We ran HISS on an O vacancy holding one H in amorphous InGaZnO4 (cooled at 270 K/ps) (remark: a learned potential made the glass; not checked against measurements; leaves out sites that trap nothing; some of its traps are shallow in r2SCAN, and may ionise in a larger cell) and found that its standard deviation of the ε(+1/-1) transition level across defect sites is 0.41 eV and its standard deviation of the (+1/-1) charge transition level over sites, after any downhill hop in each charge state is 0.35 eV.